Computed values

Compound  Space group  System  Method  Remark  Result
AgCaPdZn(11-20)  No. 160  4.4 Å film  hybrid DFT (HSE06)  doubtful: it includes the strain energy of another functional's geometry  surface energy 0.82 J/m²
Sr2AuN  R3m  (11-20) surface, 7.6 Å film  hybrid DFT (HSE06)  -  calculated band gap 0.39 eV
BaLaNO  No. 26  -  r2SCAN+D4  doubtful: it relaxed to a cell whose proportions differ from the given one's by over 8%  mean electronic relative permittivity 5.166; long-wavelength refractive index (mean over directions) 2.273
MgO4Te  No. 13  -  hybrid DFT (HSE06)  -  volume 10.9 Å³ per atom
Y4RhAl  F-43m  Tl substituting for Al, 1 in 4  DFT-PBEsol  -  density of states within about 0.4 eV of the Fermi level 0.843 states/eV per atom
AgAs2AuCa2  -  slab cut parallel to the (11-20) plane, about 9 Å thick  DFT-PBEsol  -  calculated smallest direct gap 0.370 eV
FeO4SnZn  No. 74  neutral H_i, 28-atom cell  DFT (r2SCAN)  -  largest shift of a host atom 0.462 Å
Cd2Pb2S5Sn4Te3  No. 8  -  PET-OMat-S (machine-learned potential)  -  formation energy -0.40 eV per atom
N2VY(11-20)  No. 194  7.7 Å film  DFT-PBEsol  -  largest spin moment on one atom 0.559 μB
CoRu3Si4Zr4  No. 2  -  SevenNet-l3i5 (machine-learned potential)  doubtful: it relaxed to a cell whose proportions differ from the given one's by over 8%  volume 16.0 Å³ per atom
Ba3Cl2In2O5  No. 139  I_Cl, 1 in 4  hybrid DFT (HSE06)  -  calculated widest gap near the Fermi level 2.821 eV; calculated gap between filled and empty levels 2.821 eV
Al3Pd2RhZr3(10-10)  No. 189  18.5 Å film  DFT (r2SCAN)  -  mean distance to the nearest neighbour 2.640 Å; distance between the film's outermost nuclei 16.79 Å; shortest distance between two atoms 2.525 Å
ilmenite-type GeMgO3(10-11)  -  4.1 Å film  TASK  -  ionization energy 5.31 eV
PbSrTe2  No. 162  -  hybrid DFT (HSE06)  -  calculated band gap 1.15 eV
Ga3La3Rh2  No. 189  -  HSEsol  -  volume 22.5 Å³ per atom
Hf5In3(110)  No. 123  10.9 Å film  r2SCAN+D3(BJ)  -  work function 3.98 eV
IrSiTe(010)  No. 14  12.5 Å film  hybrid DFT (HSE06)  -  calculated smallest direct gap 0.678 eV
CN4Ti8  No. 166  neutral V_N (site 1 of 2), 26-atom cell  DFT (r2SCAN)  -  density of states within about 0.4 eV of the Fermi level 0.616 states/eV per atom
Co2Mo3RuSi3(11-20)  No. 156  3.9 Å film  HSEsol  -  calculated band gap 0.00 eV
Ba6IrPt  R-3  -  DFT-PBEsol  -  density of states within about 0.2 eV of the Fermi level 0.938 states/eV per atom
Br2Cl4KMoRb  No. 5  -  DFT (r2SCAN)  doubtful: the cell and its end members may not have kept one structure  energy of mixing from K2MoCl4Br2 and Rb2MoCl4Br2 in the C2/m structure 1.621 meV/atom
Al2BaZn  No. 166  -  OFR2  doubtful: it includes the strain energy of another functional's geometry  formation energy -0.21 eV per atom
IrPTe(001)  No. 14  12.1 Å film  N12-SX  doubtful: it includes the strain energy of another functional's geometry  surface energy 1.18 J/m²
AgCu3Fr3Rb  No. 69  -  DFT-PBEsol  -  transverse speed of sound in a polycrystal 1.051 km/s; elastic Debye temperature 104.2 K